{"formula": "Tb3SiBr3", "sg": "I4132", "xc": "r2SCAN+rVV10", "remark": "4f levels left out", "computed band gap [eV]": 0.00}
{"formula": "Au3Ti4V", "sg": "P4/mmm", "xc": "r2SCAN", "mean Bader basin volume (Ti) [Å³]": 11.4, "mean Bader basin volume (V) [Å³]": 16.2, "mean Bader basin volume (Au) [Å³]": 23.5}
{"formula": "OSeSrZn", "sg": "Cmc21", "xc": "r2SCAN", "field gradient Vzz (Sr) [×10²¹ V/m²]": 7.09, "field gradient's asymmetry (Sr)": 0.90, "quadrupole coupling size (Sr) [MHz]": 52.3, "highest NQR line (Sr) [MHz]": 8.11, "field gradient Vzz (Zn) [×10²¹ V/m²]": -7.01, "field gradient's asymmetry (Zn)": 0.31}
{"formula": "Ba4Ir3O12Y", "sg": "C2/m", "xc": "r2SCAN", "volume [Å³ per atom]": 14.6}
{"formula": "CuY2", "sg": "C2/m", "xc": "r2SCAN", "plasma frequency [eV]": 2.44, "rms Fermi velocity [×10⁵ m/s]": 2.70, "resistivity times mean free path [×10⁻¹⁶ Ω m²]": 24.5, "lowest plasma frequency [eV]": 1.79, "highest plasma frequency [eV]": 2.90, "resistivity times mean free path along best axis [×10⁻¹⁶ Ω m²]": 18.8}
{"formula": "CaSnGe", "sg": "P3m1", "xc": "r2SCAN", "plasma frequency [eV]": 1.36, "rms Fermi velocity [×10⁵ m/s]": 4.90, "resistivity times mean free path [×10⁻¹⁶ Ω m²]": 139, "lowest plasma frequency [eV]": 1.25, "highest plasma frequency [eV]": 1.41, "resistivity times mean free path along best axis [×10⁻¹⁶ Ω m²]": 129}
{"formula": "Ba2Ga3Al4Sn", "sg": "P-4m2", "xc": "r2SCAN", "interband ε2 (3 eV)": 18, "interband ε2 (5 eV)": 5.0}
{"formula": "LaTiMnGe2", "sg": "I-4m2", "xc": "r2SCAN", "net moment [μB per atom]": 0.00}
{"formula": "NaGdCl4", "sg": "P-1", "xc": "r2SCAN+rVV10", "elastic constant (C11) [GPa]": 40.3, "elastic constant (C12) [GPa]": 17.7, "elastic constant (C13) [GPa]": 18.1, "elastic constant (C22) [GPa]": 49.0, "elastic constant (C23) [GPa]": 13.0, "elastic constant (C33) [GPa]": 50.4}
{"formula": "KPSrTe4", "sg": "P21/m", "xc": "r2SCAN+rVV10", "mean Bader charge (K) [e]": 0.82, "mean Bader charge (Sr) [e]": 1.49, "mean Bader charge (P) [e]": -0.21, "mean Bader charge (Te) [e]": -0.53}
{"formula": "FNbO2", "sg": "Cc", "xc": "r2SCAN shifted to the HSE06 gap", "refractive index at long wavelengths": 2.00, "electronic permittivity": 3.99, "refractive index at 589 nm": 2.07, "birefringence at long wavelengths": 0.320, "birefringence at 589 nm": 0.361, "Abbe number": 20}
{"formula": "Ba4AlNbO8", "sg": "P21/c", "xc": "r2SCAN", "hole mass (along b) [m_e]": 5.2, "hole mass (along a) [m_e]": 15}